Simulation summary

r²SCAN predicts that BaCo2GdO5 [P4/mmm] has an enthalpy of formation of -2.32 eV per atom. r2SCAN with HSE06 band edges predicts that a C dopant on a P site (CP) in BNa3P2 [P21/c] (crystallographic site 4e, x/a = 0.45, y/b = 0.06, z/c = 0.73) (remark: further charges may be stable) has a (0/-) defect level above the top of the valence band of 1.14 eV and a (0/-) defect level below the bottom of the conduction band of 1.47 eV.